Computed values

Task: estimate the r²SCAN+rVV10 result for (cyclopentadienyl)tris(dimethylamido)hafnium adsorbed on a full inhibitor layer of methanethiol (bound by MeSH + OH* → CH3S* + H2O; 3.3 per nm²), less one molecule per cell, on amorphous HfO2 film surface with an areal OH density of 6.7/nm² (1.19 nm² supercell) (remark: one patch of a glass that a learned potential made).
Answer: d(N_ads–H_surf), shortest 1.89 angstrom, vertical distance of the precursor's Hf above the undisturbed layer's highest heavy atom 0.6 angstrom and net QTAIM (Bader) charge of the adsorbed species 0.03 e

Task: estimate the r²SCAN+rVV10 result for (dimethylamino)trimethylsilane adsorbed on GaN(0001) surface terminated by OH on three quarters of the top Ga and by H2O on the remaining quarter (1.05 nm² supercell) (remark: the polar slab has an unscreened field; the slab has a lower form).
Answer: d(N_ads–H_surf), shortest 1.92 angstrom and net QTAIM (Bader) charge of the adsorbed species 0.05 e